| compound | space group | case | functional | remark | result |
|---|---|---|---|---|---|
| CuFe₂S₃ | Pnma | sulfur-site arsenic (As_S) (next to 2 Cu and 2 Fe), 1 in 12 | GGA-PBEsol | doubtful: the run may have ended in a false, metastable or unconverged electronic or spin state | unit-cell parameter a 5.875 angstrom; cell length b 9.690 angstrom; cell parameter along the c axis 6.212 angstrom; doped-site bond distance d_avg, averaged over the 4 nearest neighbours 2.342 angstrom; volumetric strain based on volume per atom 0.681 % |
| LuCr₄Al₈ | I4/mmm | - | GGA-PBEsol | - | unit-cell parameter a 8.778 angstrom; cell parameter along the c axis 5.006 angstrom |
| Nb₂AlC MAX phase | P6₃/mmc | aluminum-site cadmium (Cd_Al), 12.5% Cd | r2SCAN meta-GGA | - | unit-cell parameter a 3.111 angstrom; cell parameter along the c axis 14.05 angstrom; doped-site bond distance d_avg, averaged over the 12 nearest neighbours 3.020 angstrom; volumetric strain based on volume per atom 1.166 % |
| RbCl | R3m | chlorine-site selenium (Se_Cl) (site 2 of 2), 1 in 14 | HSE06 hybrid DFT | - | unit-cell parameter a 4.649 angstrom; cell parameter along the c axis 24.04 angstrom; doped-site bond distance d_avg, averaged over the 6 nearest neighbours 3.448 angstrom; volumetric strain based on volume per atom 1.604 % |
| GeSi₃C₃Sn | C2 | carbon-site phosphorus (P_C) (site 4 of 4), 1 in 12 | r2SCAN meta-GGA | - | unit-cell parameter a 10.75 angstrom; cell length b 4.880 angstrom; cell parameter along the c axis 9.676 angstrom; doped-site bond distance d_avg, averaged over the 4 nearest neighbours 2.320 angstrom; volumetric strain based on volume per atom 3.347 % |
| Fr₂TaCl₆ | Fm3̄m | - | r2SCAN meta-GGA | - | unit-cell parameter a 10.55 angstrom |
| In₂Te₃ | - | 2D sheet | GGA-PBEsol | - | unit-cell parameter a 4.243 angstrom; cell length b 4.255 angstrom; thickness excluding van der Waals radii 7.061 angstrom |
| In3AlAsSb3 | P3m1 | S substituting for As, 1 in 4 | r2SCAN meta-GGA | - | unit-cell parameter a 4.544 angstrom; cell parameter along the c axis 14.64 angstrom; doped-site bond distance d_avg, averaged over the 4 nearest neighbours 2.868 angstrom; volumetric strain based on volume per atom 1.232 % |
| Ta₃NbC | P1̄ | - | r2SCAN meta-GGA | - | unit-cell parameter a 3.197 angstrom; cell length b 5.125 angstrom; cell parameter along the c axis 9.883 angstrom |
| BiAs₃S₆ | P2₁/m | - | r2SCAN+D3(BJ) | - | unit-cell parameter a 11.28 angstrom; cell length b 3.681 angstrom; cell parameter along the c axis 11.50 angstrom; mass per unit volume 4.596 g/cm³; average distance from each atom to its closest neighbor 2.408 angstrom; angle β between the conventional lattice vectors a and c 108.8 deg |
| ordered Ti₂CS₀.₅Se₀.₅ | P6̄m2 | sulfur-site fluorine (F_S), 1 in 4 | r2SCAN meta-GGA | - | unit-cell parameter a 3.226 angstrom; cell parameter along the c axis 11.40 angstrom; doped-site bond distance d_avg, averaged over the 6 nearest neighbours 2.540 angstrom; volumetric strain based on volume per atom -0.712 % |
| SrZrP₂O₈ | P1̄ | - | r2SCAN meta-GGA | - | unit-cell parameter a 5.143 angstrom; cell length b 7.754 angstrom; cell parameter along the c axis 7.910 angstrom |
| powellite (CaMoO₄) | - | calcium-site scandium (Sc_Ca), 1 in 8 | r2SCAN meta-GGA | - | unit-cell parameter a 5.179 angstrom; cell parameter along the c axis 11.27 angstrom; doped-site bond distance d_avg, averaged over the 8 nearest neighbours 2.275 angstrom; volumetric strain based on volume per atom -2.727 % |
| Ba2GeP2 | P21/c | Ag substituting for Ge, 1 in 8 | r2SCAN meta-GGA | - | unit-cell parameter a 8.645 angstrom; cell length b 9.583 angstrom; cell parameter along the c axis 7.566 angstrom; doped-site bond distance d_avg, averaged over the 3 nearest neighbours 2.535 angstrom; volumetric strain based on volume per atom 0.434 % |
| ordered W₀.₅Mo₀.₅C | Imm2 | carbon-site sulfur (S_C) (next to 4 Mo and 2 W), 1 in 16 | r2SCAN meta-GGA | - | unit-cell parameter a 2.933 angstrom; cell length b 11.40 angstrom; cell parameter along the c axis 5.079 angstrom; doped-site bond distance d_avg, averaged over the 6 nearest neighbours 2.297 angstrom; volumetric strain based on volume per atom 2.269 % |
| Li₂ZnGeS₄ | Pc | germanium-site tin (Sn_Ge), 1 in 4 | r2SCAN meta-GGA | - | unit-cell parameter a 6.284 angstrom; cell length b 6.590 angstrom; cell parameter along the c axis 10.07 angstrom; doped-site bond distance d_avg, averaged over the 4 nearest neighbours 2.396 angstrom; volumetric strain based on volume per atom 1.698 % |
| In₂Ge₂O₇ | Fd3̄m | oxygen-site hydrogen (H_O) (4-fold site), 1 in 28 | r2SCAN meta-GGA | - | unit-cell parameter a 9.759 angstrom; doped-site bond distance d_avg, averaged over the 4 nearest neighbours 2.121 angstrom; volumetric strain based on volume per atom 0.642 % |
| Cu4Mg2SiGeS8 | Amm2 | - | HSE06 hybrid DFT | - | unit-cell parameter a 7.669 angstrom; cell length b 7.665 angstrom; cell parameter along the c axis 10.41 angstrom; mass per unit volume 3.583 g/cm³; average distance from each atom to its closest neighbor 2.248 angstrom; avg. distance from S to its 4 NNs 2.321 angstrom |
| Cs₂HfF₄Cl₂ | C2/m | chlorine-site tellurium (Te_Cl), 1 in 8 | HSE06 hybrid DFT | - | unit-cell parameter a 14.16 angstrom; cell length b 6.381 angstrom; cell parameter along the c axis 5.640 angstrom; average distance from the dopant site to its nearest neighbor 2.984 angstrom; volumetric strain based on volume per atom 6.137 % |
| FeSi | Pm-3m | In substituting for Si, 1 in 16 | r2SCAN meta-GGA | - | unit-cell parameter a 2.752 angstrom; doped-site bond distance d_avg, averaged over the 8 nearest neighbours 2.480 angstrom; volumetric strain based on volume per atom 2.708 % |
| CdZn₂Te₃ | C222₁ | - | r2SCAN meta-GGA | - | unit-cell parameter a 6.280 angstrom; cell length b 18.71 angstrom; cell parameter along the c axis 6.261 angstrom |
| stannite Cu₂HgSnSe₄ | I4̄2m | tin-site beryllium (Be_Sn), 1 in 4 | r2SCAN meta-GGA | - | unit-cell parameter a 5.780 angstrom; cell parameter along the c axis 11.40 angstrom; doped-site bond distance d_avg, averaged over the 4 nearest neighbours 2.261 angstrom; volumetric strain based on volume per atom -3.715 % |
| CrMnAs | P4/nmm | manganese-site titanium (Ti_Mn), 1 in 8 | GGA-PBEsol | doubtful | unit-cell parameter a 3.599 angstrom; cell parameter along the c axis 6.102 angstrom; doped-site bond distance d_avg, averaged over the 9 nearest neighbours 2.650 angstrom; volumetric strain based on volume per atom 1.265 % |
| ordered HfS₁.₅Te₀.₅ | - | tellurium-site antimony (Sb_Te) in a sheet, 1 in 6 | r2SCAN meta-GGA | - | unit-cell parameter a 3.677 angstrom; cell length b 6.476 angstrom; thickness excluding van der Waals radii 3.440 angstrom; doped-site bond distance d_avg, averaged over the 3 nearest neighbours 2.949 angstrom; relative variation of the area per atom -1.080 % |